* an O vacancy near the interface of SiO2 on the polar faces of 4H-SiC (model 3), 3.8 Å into the amorphous SiO2 from interface 1, the Si face, (0001), of 4H-SiC against SiO2, at a site bonded to 2 Si: HSE06 (remark: one site in one model; the carrier is trapped on other atoms nearby; its rebonding leaves an atom further out short of a bond; this method missed its lab check) isotropic 29Si hyperfine parameter at the most spin-polarized atom in charge state +1 -959.1 MHz
* N at the Σ7(321)[-111] symmetric tilt GB in fcc Cu, at interstitial sites, 4.18 atoms nm⁻² of solute: LAK + Landauer transport (remark: the same calculation in r2SCAN missed its lab check on pure metals' clean boundaries; may not be converged) additional specific resistance due to the solute 0.738 fΩ m², area-specific resistance 0.900 fΩ m², electron reflection coefficient R (mean) 50.7 %, Landauer conductance divided by cross-sectional area 0.5627 ×10¹⁵ S/m²
* HfB2 (space group P6/mmm), H trapped at a vacancy of B, H next to 1 B: r²SCAN (remark: rough, from a coarse k-mesh) Ω_rel 1.1 Å³
* IrF6 adsorbed on Si-terminated IrSi(011) (axes b < a < c) with 7.6 I per nm² adsorbed beforehand, slab cell with a surface area of 1.57 nm²: r²SCAN+rVV10//rev-vdW-DF2 (remark: the same calculation in rev-vdW-DF2 missed its lab check on clean surfaces; the layer rearranges into a higher form than its reference, and a lower one may exist) adsorption energy E_ads (negative = bound) -2.86 eV